DFT results

YGe3 (space group Cmcm) by r2SCAN+rVV10 → intermediate-to-maximum principal plasma frequency ratio 0.95, α_sol (flat surface) 35 %, visible light transmission (VLT) at 10 nm film thickness 25 %, LSPR quality factor −ε′/ε″ (λ = 633 nm) 0.44, power reflection coefficient at 633 nm 67 %, polarised reflectance contrast ΔR at 633 nm 23 points
orthorhombic Hf3GaO (space group Cmcm) by r2SCAN → intermediate-to-maximum principal plasma frequency ratio 0.61, α_sol (flat surface) 46 %, visible light transmission (VLT) at 200 nm film thickness 0.00 %, LSPR quality factor −ε′/ε″ (λ = 555 nm) 0.00, power reflection coefficient at 555 nm 46 %, polarised reflectance contrast ΔR at 555 nm 9 points
monoclinic CaPr2Cu4P4 (space group C2/m) by r2SCAN (remark: only rough, in a semimetal) → intermediate-to-maximum principal plasma frequency ratio 0.94
tetragonal FeGe2 (space group I4/mcm) by r2SCAN → intermediate-to-maximum principal plasma frequency ratio 1, α_sol (flat surface) 41 %, visible light transmission (VLT) at 10 nm film thickness 13 %, LSPR quality factor −ε′/ε″ (λ = 633 nm) 0.00, power reflection coefficient at 633 nm 57 %, polarised reflectance contrast ΔR at 633 nm 4 points
monoclinic CuV2Te4 (space group C2/m) by r2SCAN → intermediate-to-maximum principal plasma frequency ratio 0.87, α_sol (flat surface) 56 %, visible light transmission (VLT) at 10 nm film thickness 37 %, LSPR quality factor −ε′/ε″ (λ = 633 nm) 0.00, power reflection coefficient at 633 nm 40 %, polarised reflectance contrast ΔR at 633 nm 6 points
rhombohedral Nb3Mo3Al2 (space group R32) by r2SCAN → intermediate-to-maximum principal plasma frequency ratio 0.97, α_sol (flat surface) 38 %, visible light transmission (VLT) at 200 nm film thickness 0.00 %, LSPR quality factor −ε′/ε″ (λ = 555 nm) 0.00, power reflection coefficient at 555 nm 55 %, polarised reflectance contrast ΔR at 555 nm 1 points
monoclinic Tm2Ta3Si4 (space group P2_1/c) by r2SCAN → intermediate-to-maximum principal plasma frequency ratio 0.95, α_sol (flat surface) 48 %, visible light transmission (VLT) at 200 nm film thickness 0.00 %, LSPR quality factor −ε′/ε″ (λ = 555 nm) 0.00, power reflection coefficient at 555 nm 47 %, polarised reflectance contrast ΔR at 555 nm 2 points
orthorhombic AcNiZn2 (space group Cmcm) by r2SCAN → intermediate-to-maximum principal plasma frequency ratio 0.81, α_sol (flat surface) 37 %, visible light transmission (VLT) at 10 nm film thickness 23 %, LSPR quality factor −ε′/ε″ (λ = 300 nm) 0.654, power reflection coefficient at 300 nm 55 %, polarised reflectance contrast ΔR at 300 nm 1 points